Computed values

crystal & space group & system & theory & remark & result \\
\hline
Al₂O₃ on (0001) GaN & - & Ga atom (bonded to 4 N at 1.95 to 1.97 Å; 3.7 Å from the defect's centre; 1.6 Å into the GaN from the interface at the N face (000-1) of GaN) at interstitial H (charge +1; 2.3 Å into the GaN from the interface at the N face (000-1) of GaN) in a stack & HSE06 ΔSCF & atoms' shifts narrowly missed their lab check; one small model of the interface; the glass has partly ordered & ΔEB(Ga 2p) relative to the same atom in the defect-free system 0.31 eV \\
amorphous In-Ga-Zn oxide (In:Ga:Zn = 2:1:2) & - & O atom (bonded to 2 In and 2 Zn; to 2 In and 1 Zn without the defect; 3.61 Å from the defect) at interstitial H (charge -1; as H on metal; nearest metals Zn at 1.8 Å, In at 1.9 Å, Zn at 2.4 Å, In at 3.3 Å and Zn at 3.4 Å) & LAK on r2SCAN geometries & such values missed their lab check; a learned potential made the glass; usually not the lowest form at this charge; the sign means little, as η is near 1 & ¹⁷O C_Q -2.17 MHz \\
HF on the diamond (100) (2×1) reconstructed surface with each dimer atom capped by one H & - & adsorbed as the whole molecule, 0.99 per square nanometre & r2SCAN+rVV10 & not checked against measurements & electronic adsorption energy ΔE_ads, exothermic negative -0.14 eV \\
isolated neutral N–Hf atom pair & - & lowest-energy state found, ratio of the interatomic potential to the unscreened nuclear repulsion & scalar-relativistic r2SCAN & not checked against measurements; lacks spin-orbit coupling, which matters here & screening function φ(1.4 Å) -0.000338; screening function φ(1.5 Å) -0.000860 \\
Ta₃AlC₂ & P6₃/mmc & r2SCAN-relaxed structure & r2SCAN + SOC & - & areal ballistic conductance for transport normal to the (0001) plane 0.0585 ×10¹⁵ S/m²; areal ballistic conductance for transport normal to the (101̄0) plane 0.0659 ×10¹⁵ S/m²; areal ballistic conductance for transport normal to the (112̄0) plane 0.0660 ×10¹⁵ S/m²; areal ballistic conductance for transport normal to the (101̄1) plane 0.0658 ×10¹⁵ S/m² \\
Hf(NEtMe)4 adsorbed on Si(100)-(2×1), with one NH2 and one H on each dimer, and every NH2 on the same side of the row & - & coverage 0.42 per nm², intact & rev-vdW-DF2//r2SCAN+rVV10 & not checked against measurements & electronic adsorption energy ΔE_ads, exothermic negative -0.79 eV \\
H interstitial in an amorphous In-Ga mixed oxide (In:Ga = 2:1 by moles of metal) & - & charge state +1, H forms a hydroxyl on an O with two Ga neighbours (1.92, 2.17 Å) and one In (2.37 Å), nearest other O 1.74 Å from H & DFT (r2SCAN) & a learned potential made the glass; this method's wavenumbers just missed their lab check & O-H stretching frequency in the harmonic approximation 3177 cm^-1; interatomic distance of the O–H bond 0.994 Å; net charge on H by Bader partitioning 0.61 e \\
monoclinic HfO₂(010) sandwiched between TiN(001) electrodes with an excess of 7.5 O atoms/nm² & - & O atom (bonded to 3 Hf at 2.04 to 2.11 Å; 2.5 Å from the defect's centre; 4.0 Å into the monoclinic HfO2(010) from the electrode's outer plane) at F on O's site (1.6 Å into the monoclinic HfO2(010) from the electrode's outer plane) in a stack & r2SCAN ΔSCF & atoms' shifts narrowly missed their lab check; one small model of the interface; the shift's zero is unsure by a few tenths of an eV & BE(O 1s) − mean BE(O 1s in defect-free monoclinic HfO₂(010), 3–5.5 Å from the metal) 0.07 eV \\
Si₃₂C₁₆O₄₈H₃₂ supercell representing OSG (SiCOH) with one CH₂ bridge per three oxygen bridges & - & one Ar atom, bottleneck of one cell, d(center–nearest atom) = 1.65 Å in the unperturbed host, guest–host d_min = 2.33 Å for Ar···H & rev-vdW-DF2 on r2SCAN+rVV10 geometries & not checked against measurements; the glass is a bond-switching model & gas permeation barrier, taken as the maximum insertion energy along the easiest path through the glass with respect to the free gas 0.37 eV; diffusion energy barrier ΔE_diff (top of the easiest pathway through the glass, with the lowest-energy site as zero) 0.60 eV \\
otherwise clean germanium (001)-(2×1) surface & - & reaction H* + H* → H2(g) (recombinative desorption) at the two atoms of one dimer (Ge-H and Sn-H), 2.56 nm² supercell & transition-state theory on RPBE//r2SCAN+rVV10 & r2SCAN+rVV10 missed its lab check on barriers; the surface rearranged as it relaxed & log10 of k in 1/s for the activated step at a temperature of 300 °C 2.4; log10 of k in 1/s for the activated step at a temperature of 400 °C 4.1; log10 of k in 1/s for the activated step at a temperature of 500 °C 5.3 \\
Ga DB backed by three As atoms near the GaAs(110)/HfO₂ interface & - & 1.0 Å into the GaAs from interface 2, the lower (110) face of GaAs against HfO2, total charge +1, reaction: Ga-H + H on an anion → bare Ga + H2 & hybrid DFT (HSE06) & one path at one site in one model; not checked against measurements & reverse activation energy 0.50 eV \\
gaseous Ru(C9H15O2)3 (C9H15O2 has SMILES CCCCC(C(C)=O)=C(C)[O-]) & - & from the crystal with space group P-1, 2 formula units per primitive cell, hypothetical packing copied from the Co analogue & r2SCAN on an unrelaxed geometry taken from a crystal & - & energy of the S = 3/2 state relative to the S = 1/2 state 179 kJ/mol \\
isolated neutral Li–B atom pair & - & most stable electronic state found & scalar-relativistic r2SCAN & - & highest occupied orbital eigenvalue εH at 0.05 Å -9.33 eV; highest occupied orbital eigenvalue εH at 0.07 Å -10.63 eV; highest occupied orbital eigenvalue εH at 0.1 Å -11.00 eV; highest occupied orbital eigenvalue εH at 0.125 Å -10.56 eV; highest occupied orbital eigenvalue εH at 0.15 Å -10.15 eV; highest occupied orbital eigenvalue εH at 0.2 Å -9.59 eV \\
aqueous oxidation of the Si-Si bond of Si(OH)-Si across the dimer of a nine-atom cage cut from Si(100) and capped with H (a cluster model of silicon) by H2O2 & - & explicit solvation by 3 extra waters, 1 molar etchant, oxidation in more than one elementary step & r2SCAN-D4/SMD//B3LYP-D4 & this method missed its lab check & Gibbs free energy of association of the separated reactants into the reactant complex at 25 °C 16.8 kJ mol⁻¹; free energy of the adduct intermediate relative to the isolated reactants at 25 °C 60.7 kJ mol⁻¹; ΔG(isolated reactants → TS2) at 25 °C (Si-O formation, Si-Si and O-O cleavage and 2 H transfers in TS2) 48.5 kJ mol⁻¹; ΔG(separated reactants → product complex) at 25 °C -482.7 kJ mol⁻¹ \\
NH₂/H-terminated AlN(101̄0) (one NH₂ on each surface Al, one H on each surface N) & - & gain peak (mostly the N-H stretch of weakly hydrogen-bonded NH bonded to three Al) in the infrared difference spectrum (after less before, reacting groups only, field normal to the surface, 20 cm-1 line width) of the step N-H* + SiMe3(NMe2) → N-SiMe3* + HNMe2, 0.9 nm² surface cell & r2SCAN+rVV10 & the product may have lower forms & harm. freq. 3382 cm^-1 \\
Si₃₀B₈O₇₂ model of borosilicate glass with four B for every 15 Si & - & reaction B-O + HF → B-F + H-O of one molecule with one B-O bond, for cleavage of an individual 1.37 Å B–O bond chosen for a low-lying transition state, target B bearing 3 O, departing O shared by 1 B and 1 Si, bridging angle 124° & r2SCAN+rVV10 & this method missed its lab check on reaction energies; the glass is a bond-switching model & reaction free energy (25 °C, 1 bar of each gas) -0.29 eV; reaction free energy (400 °C, 1 bar of each gas) 0.25 eV; reaction free energy (900 °C, 1 bar of each gas) 0.93 eV \\
reaction Ru(C6H6)(tmm)* → Ru(C6H6)* + tmm* on Ru(0001) & - & tmm: trimethylenemethane & optB88-vdW//rev-vdW-DF2 & the same calculation in rev-vdW-DF2 missed its lab check; the path may rise further; only an estimate, as no saddle converged & ETS − EIS, with the adsorbed reactant as initial state 1.92 eV; ETS relative to the gas-phase reactant 0.28 eV \\
the aqueous cleavage of the Si-N bond of Si(SiH3)(NH2)2-NHSiH3 (a cluster model of silicon-rich nitride) by water (helped by H3PO4) & - & 3 further explicit waters, etchant at 1 mol/L, associative path & ωB97M-V/C-PCM//B3LYP-D4 & this method missed its lab check & Gibbs free energy of association of the separated reactants into the reactant complex at 25 °C 4.3 kJ mol⁻¹; G_rel of the 1st TS (forming Si–O bond, 25 °C, zero at separated reactants) 37.6 kJ mol⁻¹; free-energy difference at 25 °C (first intermediate, an adduct, minus separated reactants) 9.6 kJ mol⁻¹; G(TS2, 2 H transfers) − G(separated reactants) at 25 °C 17.7 kJ mol⁻¹; relative Gibbs energy of the adduct INT2 (25 °C, separated reactants as zero) -38.0 kJ mol⁻¹; Gibbs energy ΔG of transition state 3 (hydrogen transfer step) with respect to infinitely separated reactants at 25 °C 13.0 kJ mol⁻¹ \\
CH₂CHCCH₂* on Rh(111) & - & - & rev-vdW-DF2 & this method missed its lab check & formation energy relative to CH₄(g) and H₂(g) 2.93 eV \\
the second transition state in the aqueous cleavage of the Zn-O bond of Zn(OH)(H2O)2-OZn(OH)(H2O)2 (a cluster model of an oxide of In, Ga, Zn or Sn, such as IGZO or ITO) by H3PO4 & - & 3 further explicit waters, etchant at 1 mol/L, a path on which the metal first binds the new group; at this point: Zn-O breaks & ωB97M-V/SMD//B3LYP-D4 & - & intrinsic atomic orbital partial charge on the central zinc atom 1.56 e; IAO-derived partial atomic charge on the O being displaced -1.08 e \\
the reaction SiHOCH3* → CH3O* + SiH* on Si-terminated HfSi(210) (axes b < c < a) & - & - & harmonic transition-state theory on rev-vdW-DF2 & this method missed its lab check on barriers & base-10 logarithm of the forward reaction rate constant in s⁻¹ at 200 °C 9.2; base-10 logarithm of the forward reaction rate constant in s⁻¹ at 300 °C 9.9; base-10 logarithm of the forward reaction rate constant in s⁻¹ at 400 °C 10.5; log10 of the backward rate constant in site⁻¹ s⁻¹ at 300 °C and unit coverages 9.7 \\
clean (110) surface of tungsten & - & MoCl5 adsorbed on a full inhibitor layer of iodoethane (bound by EtI → C2H4* + I* + ½ H2; 2.7 per nm²), surface cell area 1.48 nm² & r2SCAN+rVV10 & it binds more strongly between the inhibitors; the adsorbed precursor is ionized, so this holds only at about one per cell & minimum Cl(molecule)–H(inhibitor) distance 2.50 Å; z-position of the precursor Mo relative to the top heavy atom of the undisturbed layer 2.7 Å; net QTAIM (Bader) charge of the adsorbed species -0.84 e \\
amorphous Al₂O₃ with 7.2 × 10¹⁴ F atoms/cm² & - & MoOCl4 adsorbed, surface cell area 1.11 nm² & transition-state theory on HSE06-D3(BJ)//r2SCAN+rVV10 & not checked against measurements; includes a rearrangement of the surface; one patch of a glass that a learned potential made; the slab has a lower form & activation energy of non-dissociative desorption at 250 °C (Arrhenius) 1.24 eV; base-10 logarithm of the rate constant for desorption of the intact molecule in s⁻¹ at 150 °C 2.5; base-10 logarithm of the rate constant for desorption of the intact molecule in s⁻¹ at 250 °C 5.3; base-10 logarithm of the rate constant for desorption of the intact molecule in s⁻¹ at 350 °C 7.2; base-10 logarithm of the rate constant for desorption of the intact molecule in s⁻¹ at 450 °C 8.6 \\
bare NiAl(110) & - & surface Al atom (bonded to 6 Ni and 2 Al, and to N of the adsorbate; 0.2 Å above the adsorbate-free surface's top heavy atom) beside intact adsorbed HNMe2, coverage 1.08 per nm² & r2SCAN ΔSCF on r2SCAN+rVV10 geometries & its lab check passed, but had no case like this; its calibration, in a metal, may not carry over & Al 2p3/2 XPS peak position on a Fermi-referenced binding-energy scale calibrated with one measured line 72.72 eV \\
rutile SnO2 & P42/mnm & interstitial Ar & DFT (r2SCAN) & - & Bader charge on Ar for defect charge state q = +2 -0.01 e; Bader charge on Ar for defect charge state q = 0 -0.08 e \\
fluorinated beta-Ga₂O₃(010), 11.6 F/nm² & - & ligand transfer F* + AlCl(CH3)2 → Cl* + AlF(CH3)2, which hands Cl to a top Ga atom (originally bonded to 3 F and 2 O; already with 1 Cl in place of as many F), 1.37 nm² supercell & r2SCAN+rVV10 & the surface is metastable, as it has a lower form & zero-point correction to the activation barrier from the adsorbed state -0.01 eV; zero-point correction to the apparent activation barrier, measured from the separated reactants 0.06 eV; ZPE correction to the adsorption energy before reaction 0.07 eV \\
antipolar orthorhombic (Pbca) HfO2 with Y on 6.25% of the cation sites and compensating vacancies on 1.56% of the O sites, with the dopants filling adjacent cation planes in turn, normal to the polar phase's b axis & - & no external stress, supercell composition Hf₃₀Y₂O₆₃ & r2SCAN+rVV10 & - & shortest axis of the pseudocubic unit cell 5.009 Å; intermediate pseudocubic lattice parameter 5.074 Å; longest pseudocubic lattice parameter 5.235 Å \\
step in which adsorbed CHCHCHCHCH and adsorbed O react to give adsorbed CHCHCCHCH and adsorbed OH on Mo(110) & - & - & optB88-vdW//rev-vdW-DF2 & the same calculation in rev-vdW-DF2 missed its lab check & activation barrier with respect to the separately adsorbed reactants 1.50 eV \\
Ruddlesden-Popper Ca3Zr2O7 & - & (001) film at -2% biaxial strain, space group Cmc21, the ideal Ruddlesden-Popper cell's axes a ≤ b & DFT (LDA) & not checked against measurements & average polar displacement of Zr along a 0.034 Å; average b-axis polar displacement of zirconium atoms 0.034 Å; mean Zr polar displacement along the c axis 0.000 Å; ionic polarization P_ion (nominal charges) 13.5 μC/cm2 \\
reaction TiHCpCl2* + H* → TiCpCl2* + H2* on Al-terminated Al3Ti(110) & - & - & r2SCAN+rVV10//rev-vdW-DF2 & this method puts whole depositions too far uphill; may include the slab's own magnetism & reaction energy relative to isolated adsorbed species, without coadsorbate interactions 0.41 eV \\
amorphous oxide with a metal composition of In:Ga:Zn = 10:1:1 & - & In atom (with a share of the trapped electrons; neighbours O at 2.10, 2.12, 2.15 and 2.28 Å; nearest metal In at 2.87 Å; 1.85 Å from the defect) at an O vacancy (charge 0; the missing O was bonded to 3 In; nearest metals In at 1.5 Å, In at 1.9 Å, In at 2.6 Å, In at 3.0 Å and In at 3.5 Å) & LAK ΔSCF on r2SCAN geometries & not checked against measurements; a learned potential made the glass & ΔBE(In 3d) relative to the In mean in the defect-free film -0.15 eV \\
S-site N in free-standing 1T-PtS₂ single layer & - & - & r2SCAN+rVV10 & - & thermodynamically stable charge state with the Fermi level at mid-gap 0.00 e \\